First-principles data

According to GGA-PBEsol, a thin film exposing the (010) face of MgCoGa₂ (thickness t ≈ 7 Å (ordered-cell indices), In substitution at the outermost Ga sites) has an average DOS within approximately ±0.2 eV of the Fermi level of 0.661 states/eV per atom.
According to HSE12s, the Au₆Ag₅Cu (001) surface in Immm (18.2 Å slab) has an average DOS within approximately ±0.2 eV of the Fermi level of 0.257 states/eV per atom.
At the GGA-PBEsol level, the (001) surface of CrP4 in C2/c (7.9 Å film) (remark: doubtful) shows an average DOS within approximately ±0.2 eV of the Fermi level of 0.337 states/eV per atom, a spin polarization near the Fermi level of 22.36 % and a largest on-site spin moment of 1.011 Bohr magnetons.
At the MS-B86bl level, the Cr₃Pd₂ (110) surface in I4/mmm (5.9 Å slab) (remark: doubtful) shows an average DOS within approximately ±0.2 eV of the Fermi level of 1.287 states/eV per atom, a spin polarization near the Fermi level of 35.91 % and a largest on-site spin moment of 3.260 Bohr magnetons.
At the HISS level, the Zr₃CAs (110) surface in Cmcm (10.0 Å slab) shows an average DOS within approximately ±0.2 eV of the Fermi level of 0.472 states/eV per atom.
According to GGA-PBEsol, VIrAl2 in Fm-3m has an average DOS within approximately ±0.2 eV of the Fermi level of 0.557 states/eV per atom, an average Fermi velocity of 4.313 10⁵ m/s, a spin polarization near the Fermi level of 63.63 %, a GH of 98.03 GPa, a Young's modulus (Voigt–Reuss–Hill average) of 250.2 GPa and a C11 of 262.9 GPa.
At the optB88-vdW level, the Nb₂Ru (001) surface in I4/mmm (9.6 Å slab) shows an average DOS within approximately ±0.2 eV of the Fermi level of 1.549 states/eV per atom.
At the HSE06 hybrid DFT level, Rh2Sn3 in P63/mmc shows an average DOS within approximately ±0.2 eV of the Fermi level of 0.299 states/eV per atom.
According to DFT-LDA, a (100) film of Au2Cu8Ge (about 13 Å thick (on the ordered crystal's own axes), with Ag for the outermost Au) has an average DOS within approximately ±0.2 eV of the Fermi level of 0.333 states/eV per atom.
At the r2SCAN meta-GGA level, the (111) surface of Zr2Ir6B in Fm-3m (18.6 Å film) shows an average DOS within approximately ±0.2 eV of the Fermi level of 0.392 states/eV per atom.
According to GGA-PBEsol, TiRuP in P6̄2m has an average DOS within approximately ±0.2 eV of the Fermi level of 0.750 states/eV per atom.
According to HISS, ordered SrNi₂Ge₀.₅Si₀.₅ in P3̄m1 has an average DOS within approximately ±0.2 eV of the Fermi level of 0.428 states/eV per atom.
At the r2SCAN+SOC level, the YCu₂Si₂ (100) surface in I4/mmm (3.9 Å slab) shows an average DOS within approximately ±0.2 eV of the Fermi level of 0.334 states/eV per atom.
According to HSE06 hybrid DFT, Ti3Mo2Zn in P4/mmm (remark: doubtful: the average over energy may be far from the value at the Fermi level itself, and can even change the other way) has an average DOS within approximately ±0.2 eV of the Fermi level of 0.875 states/eV per atom.
At the HSE06 hybrid DFT level, PtAuGa2 in Pmc21 shows an average DOS within approximately ±0.2 eV of the Fermi level of 0.238 states/eV per atom.
At the HSE06 hybrid DFT level, the (110) surface of MgSc3Ni2 in P4/mmm (8.9 Å film) shows an average DOS within approximately ±0.2 eV of the Fermi level of 0.505 states/eV per atom.
According to HSE06 hybrid DFT, the Ba₃Sr₂Ca (100) surface in Cmmm (6.6 Å slab) (remark: doubtful) has an average DOS within approximately ±0.2 eV of the Fermi level of 0.941 states/eV per atom.
According to vdW-DF-cx, Ag₅Al₄ in I4/mmm has an average DOS within approximately ±0.2 eV of the Fermi level of 0.351 states/eV per atom.
At the DFT-LDA level, the (110) surface of NiAu2 in I4/mmm (4.0 Å film) shows an average DOS within approximately ±0.2 eV of the Fermi level of 1.542 states/eV per atom, a spin polarization near the Fermi level of -68.78 % and a largest on-site spin moment of 0.445 Bohr magnetons.
At the GGA-PBEsol level, the Rh₂PdSn (100) surface in I4/mmm (8.1 Å slab) shows an average DOS within approximately ±0.2 eV of the Fermi level of 1.212 states/eV per atom.
According to r2SCAN meta-GGA, a thin film exposing the (001) face of SrGe (thickness ≈ 10 Å, Ba substituted for the outermost Sr) has an average DOS within approximately ±0.2 eV of the Fermi level of 0.435 states/eV per atom.
According to HSE06 hybrid DFT, the MoMn₂B₄ (100) surface in Immm (4.5 Å slab) has an average DOS within approximately ±0.2 eV of the Fermi level of 0.202 states/eV per atom, a spin polarization near the Fermi level of 21.89 % and a largest on-site spin moment of 3.311 Bohr magnetons.
According to HSE06 hybrid DFT, the (110) surface of Ca4YIn5 in P4/mmm (10.7 Å film) (remark: doubtful) has an average DOS within approximately ±0.2 eV of the Fermi level of 0.524 states/eV per atom.
According to r2SCAN+SOC, the HfIrGe (112̄0) surface in P6₃mc (10.6 Å slab) (remark: doubtful: the cells may differ in a second way, such as a distortion that only some of them made, so their differences needn't come from the stated change) has an average DOS within approximately ±0.2 eV of the Fermi level of 0.279 states/eV per atom.